Simulation summary

With DFT (r2SCAN), we obtain for SrAg3Au2 intermetallic in #191 a Re(ε) at 633 nm of -10 and a dielectric loss factor ε″ at 633 nm wavelength of 12.
Calculations on C26H18N4 in #2 with r2SCAN+rVV10 yield an energy above the ground-state hull of 216 meV atom⁻¹, a cohesive energy of 5.40 eV atom⁻¹ and a theoretical density of 1.39 g/cm3.